DFT results

Compound	Space group	System	Method	Remark	Result
ZnTeO4	Pnma	(100) surface, 9.7 Å film	DFT-PBE	-	average nearest-neighbor distance ⟨dNN⟩ 1.907 angstrom; separation of the film's two opposite outermost atomic planes 8.378 angstrom; minimum nearest-neighbour distance 1.857 angstrom
monoclinic NbVO5	No. 8	(010) facet, 3.7 Å thick	DFT-PBEsol	-	average nearest-neighbor distance ⟨dNN⟩ 1.734 angstrom; separation of the film's two opposite outermost atomic planes 2.683 angstrom; minimum nearest-neighbour distance 1.609 angstrom
hexagonal HfFe6Ge6	No. 191	(10-11) facet, 11.3 Å thick	DFT-PBEsol	not the ground state	average nearest-neighbor distance ⟨dNN⟩ 2.445 angstrom; separation of the film's two opposite outermost atomic planes 10.29 angstrom; minimum nearest-neighbour distance 2.311 angstrom
orthorhombic BiVN2F2	No. 65	(010) facet, 3.8 Å thick	DFT-PBE	-	average nearest-neighbor distance ⟨dNN⟩ 1.993 angstrom; separation of the film's two opposite outermost atomic planes 2.398 angstrom; minimum nearest-neighbour distance 1.854 angstrom
trigonal tellurium	-	(10-11) facet, 5.3 Å thick	DFT-PBE	-	average nearest-neighbor distance ⟨dNN⟩ 2.726 angstrom; separation of the film's two opposite outermost atomic planes 6.214 angstrom; minimum nearest-neighbour distance 2.624 angstrom
orthorhombic Ga3PAs2	No. 44	(010) facet, 18.0 Å thick	DFT-PBE	-	average nearest-neighbor distance ⟨dNN⟩ 2.416 angstrom; separation of the film's two opposite outermost atomic planes 16.51 angstrom; minimum nearest-neighbour distance 2.357 angstrom
alpha-divanadium pentoxide	-	(010) facet, 11.5 Å thick	DFT-PBEsol	-	average nearest-neighbor distance ⟨dNN⟩ 1.691 angstrom; separation of the film's two opposite outermost atomic planes 10.14 angstrom; minimum nearest-neighbour distance 1.578 angstrom
AlBAs2	-	thin (11-20)-oriented layer, ~9 Å thick ({110} of the parent cubic lattice), outermost As replaced by P	DFT-PBE	-	average nearest-neighbor distance ⟨dNN⟩ 2.144 angstrom; distance between the outermost atomic planes 8.060 angstrom; dNN between a substituted site and the rest of the film 1.936 angstrom
orthorhombic lanthanum scandium oxide	-	(001) facet, 8.6 Å thick	DFT-PBE	-	average nearest-neighbor distance ⟨dNN⟩ 2.129 angstrom; separation of the film's two opposite outermost atomic planes 7.402 angstrom; minimum nearest-neighbour distance 2.003 angstrom
VWN2	Imm2	(100) surface, 7.0 Å film	DFT-PBEsol	-	average nearest-neighbor distance ⟨dNN⟩ 2.038 angstrom; separation of the film's two opposite outermost atomic planes 5.415 angstrom; minimum nearest-neighbour distance 1.965 angstrom
Fe2NiO3	I4/mmm	(001) surface, 19.5 Å film	DFT-PBE	doubtful	average nearest-neighbor distance ⟨dNN⟩ 2.091 angstrom; separation of the film's two opposite outermost atomic planes 17.71 angstrom; minimum nearest-neighbour distance 2.014 angstrom
hexagonal zirconium monotelluride	No. 187	(11-20) facet, 11.4 Å thick	DFT-PBE	-	average nearest-neighbor distance ⟨dNN⟩ 2.901 angstrom; separation of the film's two opposite outermost atomic planes 10.17 angstrom; minimum nearest-neighbour distance 2.864 angstrom
rhombohedral InGaS3	No. 161	(11-20) facet, 12.7 Å thick	DFT-PBEsol	-	average nearest-neighbor distance ⟨dNN⟩ 2.294 angstrom; separation of the film's two opposite outermost atomic planes 13.09 angstrom; minimum nearest-neighbour distance 2.210 angstrom
trigonal Ga2TeSe	No. 156	ultrathin sheet, 3 layers thick	PBE+D3(BJ)	-	average nearest-neighbor distance ⟨dNN⟩ 2.518 angstrom; distance between the outermost atomic planes 21.06 angstrom; mean interlayer d-spacing 8.077 angstrom
orthorhombic HfWO4	No. 65	(010) facet, 10.4 Å thick	DFT-r2SCAN	-	average nearest-neighbor distance ⟨dNN⟩ 1.981 angstrom; separation of the film's two opposite outermost atomic planes 9.401 angstrom; minimum nearest-neighbour distance 1.878 angstrom
FeCoMnNi	P4mm	(110) surface, 8.2 Å film	DFT-PBE	-	average nearest-neighbor distance ⟨dNN⟩ 2.414 angstrom; separation of the film's two opposite outermost atomic planes 6.311 angstrom; minimum nearest-neighbour distance 2.322 angstrom
tetragonal Hf2N2O	No. 139	(101) facet, 3.7 Å thick	DFT-r2SCAN	-	average nearest-neighbor distance ⟨dNN⟩ 1.977 angstrom; separation of the film's two opposite outermost atomic planes 1.861 angstrom; minimum nearest-neighbour distance 1.951 angstrom
ScGaN2	R-3m	(10-10) surface, 3.6 Å film	DFT-PBE	-	average nearest-neighbor distance ⟨dNN⟩ 1.967 angstrom; separation of the film's two opposite outermost atomic planes 2.849 angstrom; minimum nearest-neighbour distance 1.924 angstrom
trigonal Ga3AsSb2	No. 156	(11-20) facet, 8.6 Å thick	DFT-PBE	-	average nearest-neighbor distance ⟨dNN⟩ 2.580 angstrom; separation of the film's two opposite outermost atomic planes 7.242 angstrom; minimum nearest-neighbour distance 2.469 angstrom
orthorhombic NiAl2	No. 71	(001) facet, 4.0 Å thick	DFT-PBE	-	average nearest-neighbor distance ⟨dNN⟩ 2.610 angstrom; separation of the film's two opposite outermost atomic planes 2.635 angstrom; minimum nearest-neighbour distance 2.610 angstrom
tetragonal InGaBi2	No. 137	(001) facet, 14.8 Å thick	DFT-PBE	-	average nearest-neighbor distance ⟨dNN⟩ 3.035 angstrom; separation of the film's two opposite outermost atomic planes 13.46 angstrom; minimum nearest-neighbour distance 2.995 angstrom
anatase hafnium(IV) oxide	No. 141	(110) facet, 7.0 Å thick	DFT-PBEsol	-	average nearest-neighbor distance ⟨dNN⟩ 1.976 angstrom; separation of the film's two opposite outermost atomic planes 5.821 angstrom; minimum nearest-neighbour distance 1.919 angstrom
orthorhombic IrPtGe2	No. 26	(010) facet, 12.5 Å thick	DFT-PBE	-	average nearest-neighbor distance ⟨dNN⟩ 2.464 angstrom; separation of the film's two opposite outermost atomic planes 11.07 angstrom; minimum nearest-neighbour distance 2.430 angstrom
tetragonal MoGeSi	No. 107	(110) facet, 11.4 Å thick	DFT (LDA)	-	average nearest-neighbor distance ⟨dNN⟩ 2.554 angstrom; separation of the film's two opposite outermost atomic planes 9.340 angstrom; minimum nearest-neighbour distance 2.485 angstrom